First-principles data

When Al3CuAs2S2 (P-4m2) is calculated with MACE-MPA-0 (machine-learned potential), the C44 is 43.54 GPa, the Hill-averaged Poisson ratio is 0.322, the polycrystalline longitudinal sound velocity is 5.781 km s⁻¹, the transverse elastic wave velocity in the polycrystal is 2.965 km s⁻¹ and the Debye temperature from elastic constants is 357.8 K.
We ran SevenNet-0 (machine-learned potential) on Zn2NiFe (P4/mmm) (remark: doubtful: it relaxed to a cell whose proportions differ from the given one's by over 8%) and found that its C44 is 63.54 GPa, its Hill-averaged Poisson ratio is 0.354, its polycrystalline longitudinal sound velocity is 4.848 km s⁻¹, its transverse elastic wave velocity in the polycrystal is 2.302 km s⁻¹ and its Debye temperature from elastic constants is 332.5 K.
We ran MACE-MPA-0 (machine-learned potential) on W3Ta2CN4 (P3m1) and found that its C44 is 96.68 GPa, its Hill-averaged Poisson ratio is 0.337, its polycrystalline longitudinal sound velocity is 5.952 km s⁻¹, its transverse elastic wave velocity in the polycrystal is 2.951 km s⁻¹ and its Debye temperature from elastic constants is 452.1 K.
We ran DFT-PBEsol on Bi2GaIn (P3m1) and found that its C44 is 13.89 GPa, its Hill-averaged Poisson ratio is 0.327, its polycrystalline longitudinal sound velocity is 2.842 km s⁻¹, its transverse elastic wave velocity in the polycrystal is 1.442 km s⁻¹ and its Debye temperature from elastic constants is 147.3 K.
When Al5GaN3P3 (P3m1) is calculated with PET-OMat-S (machine-learned potential), the C44 is 53.10 GPa, the Hill-averaged Poisson ratio is 0.276, the Vickers hardness predicted by an empirical model is 8.817 GPa, the polycrystalline longitudinal sound velocity is 7.817 km s⁻¹, the transverse elastic wave velocity in the polycrystal is 4.351 km s⁻¹ and the Debye temperature from elastic constants is 581.9 K.
When Ag5CdSr (I-4m2) is calculated with DFT-PBEsol, the C44 is 18.87 GPa, the Hill-averaged Poisson ratio is 0.362, the polycrystalline longitudinal sound velocity is 3.546 km s⁻¹, the transverse elastic wave velocity in the polycrystal is 1.649 km s⁻¹ and the Debye temperature from elastic constants is 203.3 K.
When Nb3TiTa2 (R-3m) is calculated with PET-OMat-S (machine-learned potential), the C44 is 34.96 GPa, the Hill-averaged Poisson ratio is 0.381, the polycrystalline longitudinal sound velocity is 4.660 km s⁻¹, the transverse elastic wave velocity in the polycrystal is 2.041 km s⁻¹ and the Debye temperature from elastic constants is 259.9 K.
When Ru2CaGeAs (I4mm) is calculated with PET-OMat-S (machine-learned potential), the C44 is 47.48 GPa, the Hill-averaged Poisson ratio is 0.265, the polycrystalline longitudinal sound velocity is 5.049 km s⁻¹, the transverse elastic wave velocity in the polycrystal is 2.854 km s⁻¹ and the Debye temperature from elastic constants is 357.7 K.
When KIrO2 (P63/mmc) is calculated with PET-OMAD-S (machine-learned potential), the C44 is 47.86 GPa, the Hill-averaged Poisson ratio is 0.270, the polycrystalline longitudinal sound velocity is 5.070 km s⁻¹, the transverse elastic wave velocity in the polycrystal is 2.845 km s⁻¹ and the Debye temperature from elastic constants is 404.4 K.
When Zn5CdS5Se (P3m1) is calculated with PET-OMAD-S (machine-learned potential), the C44 is 24.31 GPa, the Hill-averaged Poisson ratio is 0.318, the polycrystalline longitudinal sound velocity is 4.871 km s⁻¹, the transverse elastic wave velocity in the polycrystal is 2.517 km s⁻¹ and the Debye temperature from elastic constants is 306.0 K.
We ran PET-MAD-S 1.6 (machine-learned potential) on In3Al3P5Bi (P3m1) and found that its C44 is 26.05 GPa, its Hill-averaged Poisson ratio is 0.307, its polycrystalline longitudinal sound velocity is 4.827 km s⁻¹, its transverse elastic wave velocity in the polycrystal is 2.546 km s⁻¹ and its Debye temperature from elastic constants is 291.4 K.
We ran PET-OMat-S (machine-learned potential) on CuIrLaCa (P3m1) and found that its C44 is 22.51 GPa, its Hill-averaged Poisson ratio is 0.333, its polycrystalline longitudinal sound velocity is 3.561 km s⁻¹, its transverse elastic wave velocity in the polycrystal is 1.780 km s⁻¹ and its Debye temperature from elastic constants is 204.1 K.
When Cd6S5Se (P31m) is calculated with SevenNet-0 (machine-learned potential), the C44 is 11.61 GPa, the Hill-averaged Poisson ratio is 0.376, the polycrystalline longitudinal sound velocity is 3.796 km s⁻¹, the transverse elastic wave velocity in the polycrystal is 1.695 km s⁻¹ and the Debye temperature from elastic constants is 190.2 K.
We ran DFT-PBEsol on AuK2Br4 (P4/mmm) and found that its C44 is 5.94 GPa, its Hill-averaged Poisson ratio is 0.276, its polycrystalline longitudinal sound velocity is 2.250 km s⁻¹, its transverse elastic wave velocity in the polycrystal is 1.252 km s⁻¹ and its Debye temperature from elastic constants is 129.2 K.
When Ni2WTi3 (P4/mmm) is calculated with MACE-MPA-0 (machine-learned potential), the C44 is 46.98 GPa, the Hill-averaged Poisson ratio is 0.362, the polycrystalline longitudinal sound velocity is 5.032 km s⁻¹, the transverse elastic wave velocity in the polycrystal is 2.339 km s⁻¹ and the Debye temperature from elastic constants is 322.3 K.
We ran PET-OMAD-S (machine-learned potential) on Ba4SbSe2Br (I4/mmm) and found that its C44 is 10.21 GPa, its Hill-averaged Poisson ratio is 0.267, its polycrystalline longitudinal sound velocity is 3.273 km s⁻¹, its transverse elastic wave velocity in the polycrystal is 1.846 km s⁻¹ and its Debye temperature from elastic constants is 182.3 K.
We ran PET-OMat-S (machine-learned potential) on Al3Ni4Hf (P4/mmm) and found that its C44 is 83.85 GPa, its Hill-averaged Poisson ratio is 0.337, its polycrystalline longitudinal sound velocity is 5.461 km s⁻¹, its transverse elastic wave velocity in the polycrystal is 2.708 km s⁻¹ and its Debye temperature from elastic constants is 383.6 K.
When AlCuCoIr (F-43m) is calculated with DFT-HSE06, the C44 is 113.6 GPa, the largest single-site spin moment (m_max) is 1.810 Bohr magnetons and the Hill-averaged Poisson ratio is 0.334.
When InScLu2N4 (P4/mmm) is calculated with DFT-PBEsol, the C44 is 135.6 GPa, the Hill-averaged Poisson ratio is 0.210, the polycrystalline longitudinal sound velocity is 6.256 km s⁻¹, the transverse elastic wave velocity in the polycrystal is 3.791 km s⁻¹ and the Debye temperature from elastic constants is 536.4 K.
We ran SevenNet-l3i5+D3(BJ) (machine-learned potential) on ScSr2O3Cl (P4/nmm) and found that its C44 is 35.68 GPa, its Hill-averaged Poisson ratio is 0.275, its polycrystalline longitudinal sound velocity is 5.633 km s⁻¹, its transverse elastic wave velocity in the polycrystal is 3.139 km s⁻¹ and its Debye temperature from elastic constants is 406.6 K.
When SnCd2GeP4 (I-4) is calculated with PET-MAD-S 1.6 (machine-learned potential), the C44 is 42.09 GPa, the Hill-averaged Poisson ratio is 0.297, the polycrystalline longitudinal sound velocity is 4.784 km s⁻¹, the transverse elastic wave velocity in the polycrystal is 2.571 km s⁻¹ and the Debye temperature from elastic constants is 296.4 K.
When CdHgSTe (R3m) is calculated with PET-OMAD-S (machine-learned potential), the C44 is 9.24 GPa, the Hill-averaged Poisson ratio is 0.376, the polycrystalline longitudinal sound velocity is 3.066 km s⁻¹, the transverse elastic wave velocity in the polycrystal is 1.367 km s⁻¹ and the Debye temperature from elastic constants is 148.4 K.
We ran PET-MAD-S 1.6 (machine-learned potential) on ScCdAsS (R3m) and found that its C44 is 12.51 GPa, its Hill-averaged Poisson ratio is 0.396, its polycrystalline longitudinal sound velocity is 4.253 km s⁻¹, its transverse elastic wave velocity in the polycrystal is 1.767 km s⁻¹ and its Debye temperature from elastic constants is 198.7 K.
When Nb2HfZrN4 (P3m1) is calculated with MACE-MPA-0 (machine-learned potential), the C44 is 165.5 GPa, the Hill-averaged Poisson ratio is 0.266, the polycrystalline longitudinal sound velocity is 7.645 km s⁻¹, the transverse elastic wave velocity in the polycrystal is 4.320 km s⁻¹ and the Debye temperature from elastic constants is 637.3 K.
When Zn2Mg3 (P-3m1) is calculated with PET-MAD-S 1.6 (machine-learned potential), the C44 is 31.17 GPa, the Hill-averaged Poisson ratio is 0.258, the polycrystalline longitudinal sound velocity is 5.076 km s⁻¹, the transverse elastic wave velocity in the polycrystal is 2.899 km s⁻¹ and the Debye temperature from elastic constants is 355.4 K.
We ran PET-OMat-S (machine-learned potential) on GaAlRu2 (P4/mmm) and found that its C44 is 114.2 GPa, its Hill-averaged Poisson ratio is 0.298, its polycrystalline longitudinal sound velocity is 5.947 km s⁻¹, its transverse elastic wave velocity in the polycrystal is 3.187 km s⁻¹ and its Debye temperature from elastic constants is 442.8 K.
When CuLi3Cl4 (R3m) is calculated with PET-OMat-S (machine-learned potential), the C44 is 8.16 GPa, the Hill-averaged Poisson ratio is 0.353, the polycrystalline longitudinal sound velocity is 4.320 km s⁻¹, the transverse elastic wave velocity in the polycrystal is 2.057 km s⁻¹ and the Debye temperature from elastic constants is 251.8 K.
When Ti3N4 (R-3m) is calculated with DFT-PBEsol, the C44 is 109.0 GPa, the Hill-averaged Poisson ratio is 0.362, the polycrystalline longitudinal sound velocity is 8.210 km s⁻¹, the transverse elastic wave velocity in the polycrystal is 3.816 km s⁻¹ and the Debye temperature from elastic constants is 600.2 K.
We ran PET-OMAD-S (machine-learned potential) on Zn2SiO4 (P-3m1) and found that its C44 is 50.04 GPa, its Hill-averaged Poisson ratio is 0.397, its polycrystalline longitudinal sound velocity is 5.974 km s⁻¹, its transverse elastic wave velocity in the polycrystal is 2.465 km s⁻¹ and its Debye temperature from elastic constants is 377.7 K. Experiment gives Zn2SiO4 (willemite, R-3) a Debye temperature of 815 K (298 K, calorimetric, effective value from room-temperature heat capacity).
When TiGeAs (P4/nmm) is calculated with MACE-MPA-0 (machine-learned potential), the C44 is 43.20 GPa, the Hill-averaged Poisson ratio is 0.281, the polycrystalline longitudinal sound velocity is 5.703 km s⁻¹, the transverse elastic wave velocity in the polycrystal is 3.149 km s⁻¹ and the Debye temperature from elastic constants is 409.5 K.
We ran PET-OMat-S (machine-learned potential) on BePb3STe3 (R3m) and found that its C44 is 3.99 GPa, its Hill-averaged Poisson ratio is 0.384, its polycrystalline longitudinal sound velocity is 2.502 km s⁻¹, its transverse elastic wave velocity in the polycrystal is 1.086 km s⁻¹ and its Debye temperature from elastic constants is 111.6 K.
We ran DFT-PBEsol on CaAl2La (Fm-3m) and found that its C44 is 53.96 GPa, its Hill-averaged Poisson ratio is 0.225, its polycrystalline longitudinal sound velocity is 4.883 km s⁻¹, its transverse elastic wave velocity in the polycrystal is 2.910 km s⁻¹ and its Debye temperature from elastic constants is 325.5 K.